With DFT (PBEsol), we obtain for CrTiSiN(11-20) (R3m, rhombohedral) (d_slab = 8.7 Å) a density of states within about 0.2 eV of the Fermi level of 0.760 states/eV per atom, a spin polarisation near the Fermi level of 5.04 % and a largest spin moment on one atom of 0.895 μB.